DFT results

trigonal In$_2$O$_3$ (P3$_1$21, trigonal), -0.5% biaxial strain in the (11-20) plane | r²SCAN | electron band mass 0.14 m_e; vs experiment: unstrained In2O3 (cubic, Ia-3): electron mass = 0.3 m_e
GeZr3O8 (Amm2) | rev-vdW-DF2+U | electron band mass 0.76 m_e
hexagonal SnZnS$_2$ (P$\bar{6}$m2, hexagonal), at 0.5 GPa | LDA | electron band mass 0.55 m_e
orthorhombic GeAs$_2$S$_4$ (Pnma, orthorhombic) | GGA-PBE | electron band mass 0.29 m_e
trigonal BeMgO$_2$ (P3m1, trigonal) | GGA-PBE | electron band mass 0.42 m_e
trigonal TiSi$_2$C$_3$ (P3m1, trigonal), -1.5% biaxial strain in the (0001) plane | GGA-PBEsol | electron band mass 0.64 m_e
monoclinic ordered Ge$_{0.5}$Si$_{0.5}$O$_2$ (C2, monoclinic), -1.2% uniaxial strain along [100] | optB88-vdW | electron band mass 1.50 m_e
orthorhombic ordered W$_{0.5}$Mo$_{0.5}$S$_{0.5}$Te$_{1.5}$ (Pmc2$_1$, orthorhombic), +3% biaxial strain in the (001) plane, other dimensions held | vdW-DF-cx | electron band mass 0.56 m_e